Computed values

Formula	Theory	Remark	Result
WS2(0001) [P63/mmc] with a Pd(111) [Fm-3m] overlayer	r²SCAN+rVV10	this method failed a lab check: work of separation	interfacial work of separation 1.24 J/m²
La2O3(0001) [P-3m1] with a Ba2ZnAs2(110) [Ibam] overlayer	r²SCAN+rVV10	-	interfacial work of separation 0.508 J/m²; shortest interatomic distance across the interface 2.71 Å; interface dipole potential step ΔV -0.210 eV
Im-3m W(110) on Pnma CaSnO3(010), fit 3	r²SCAN+rVV10	this method failed a lab check: work of separation	interfacial work of separation 3.11 J/m²
In(101) on SrHfO3(001) (orthorhombic perovskite structure)	r²SCAN+rVV10	this method failed a lab check: a work of adhesion's change between two substrates	interfacial work of separation 0.790 J/m²; interfacial work of adhesion (bounded above by 2γ of the metal) 0.786 J/m²; contact angle 58.5 °
Cu(111) on an YVO4(100) (zircon type) substrate	r²SCAN+rVV10	this method failed a lab check: a work of adhesion's change between two substrates	interfacial work of separation 0.720 J/m²; interfacial work of adhesion (bounded above by 2γ of the metal) 0.716 J/m²; contact angle 128 °
LaYO3(100) [Pnma] with a Pb2ZrTiO6(100) [I4mm] [perovskite (110)] overlayer	r²SCAN+rVV10	-	interfacial work of separation 2.58 J/m²; shortest interatomic distance across the interface 1.96 Å; interface dipole potential step ΔV 0.863 eV
Rb2PbCl6(111) [Fm-3m] with a KPrO2(0001) [R-3m] overlayer	r²SCAN+rVV10	-	interfacial work of separation 0.592 J/m²; shortest interatomic distance across the interface 3.10 Å; interface dipole potential step ΔV -4.04 eV
Fm-3m Ag(111) on P-3c1 Mg4Nb2O9(0001)	r²SCAN+rVV10	this method failed a lab check: work of separation	interfacial work of separation 0.810 J/m²
RbYS2(10-14) [R-3m] with a PdCu3(110) [Pm-3m] overlayer	r²SCAN+rVV10	this method failed a lab check: work of separation	interfacial work of separation 1.20 J/m²
Pnma Ca2Sn(100) on P42/mnm SnO2(100)	r²SCAN+rVV10	-	interfacial work of separation 1.68 J/m²; shortest interatomic distance across the interface 2.17 Å; interface dipole potential step ΔV -3.28 eV
AgCuS(010) [Cmcm] with a Cu2CdSnS4(001) [I-42m] overlayer	r²SCAN+rVV10	-	interfacial work of separation 0.501 J/m²; shortest interatomic distance across the interface 2.28 Å; interface dipole potential step ΔV -0.306 eV
Sr3As4(010) [Fdd2] with a La2O3(0001) [P-3m1] overlayer	r²SCAN+rVV10	-	interfacial work of separation 0.726 J/m²; shortest interatomic distance across the interface 2.34 Å; interface dipole potential step ΔV 0.00124 eV
GaAs(110) [F-43m] with a Cu2HgGeS4(001) [I-42m] overlayer, lattice match 2	r²SCAN+rVV10	-	interfacial work of separation 0.429 J/m²; shortest interatomic distance across the interface 2.42 Å; interface dipole potential step ΔV -0.0289 eV
F-43m CdTe(100) on R-3m AgScO2(01-12)	r²SCAN+rVV10	-	interfacial work of separation 0.640 J/m²; shortest interatomic distance across the interface 2.26 Å; interface dipole potential step ΔV 0.629 eV
P4/mcc TaTe4(100) on P4/mcc NbTe4(100)	r²SCAN+rVV10	-	interfacial work of separation 0.540 J/m²; shortest interatomic distance across the interface 2.96 Å; Φ(TaTe4) − Φ(NbTe4) 0.0324 eV
InS(100) [Pnnm] with a Rh(100) [Fm-3m] overlayer, lattice match 3	r²SCAN+rVV10	this method failed a lab check: work of separation	interfacial work of separation 2.75 J/m²
Cu2HgSiTe4(103) [I-42m] with a WS2(0001) [P63/mmc] overlayer	r²SCAN+rVV10	-	interfacial work of separation 0.252 J/m²; shortest interatomic distance across the interface 2.31 Å; interface dipole potential step ΔV -0.278 eV
ScTaO4(110) [P2/c] with a Cu(100) [Fm-3m] overlayer	r²SCAN+rVV10	this method failed a lab check: work of separation	interfacial work of separation 0.904 J/m²
AlGa3N4(010) [Cm] [wurtzite (11-20)] with a Re(10-11) [P63/mmc] overlayer	r²SCAN+rVV10	this method failed a lab check: work of separation	interfacial work of separation 3.18 J/m²
CaCrO4(100) [I41/amd] with a MoTe2(001) [P21/m] overlayer	r²SCAN+rVV10	this method failed a lab check: work of separation	interfacial work of separation 0.350 J/m²
R-3m Sr2NI(11-20) on P63/mmc MoTe2(0001), fit 2	r²SCAN+rVV10	-	interfacial work of separation 0.375 J/m²; shortest interatomic distance across the interface 3.49 Å; interface dipole potential step ΔV -0.979 eV
P2/c Lu2WO6(101) on R-3c Al2O3(01-12)	r²SCAN+rVV10	-	interfacial work of separation 2.62 J/m²; shortest interatomic distance across the interface 1.74 Å; interface dipole potential step ΔV 0.175 eV
Si3Ge(112) [P-4m2] [diamond structure (110)] with a HfPdSn(110) [F-43m] overlayer	r²SCAN+rVV10	-	interfacial work of separation 2.54 J/m²; shortest interatomic distance across the interface 2.45 Å; interface dipole potential step ΔV -0.541 eV
Sc2Si2O7(110) [C2/m] with a BN(0001) [P63/mmc] overlayer	r²SCAN+rVV10	-	interfacial work of separation 0.313 J/m²; shortest interatomic distance across the interface 3.00 Å; interface dipole potential step ΔV -0.188 eV